{"compound": "triclinic Al2In2N2PAs", "space_group": "No. 1", "method": "r2SCANh", "mixing energy relative to In4N2PAs and Al4N2PAs in the I-4 structure [meV atom⁻¹]": -14.87}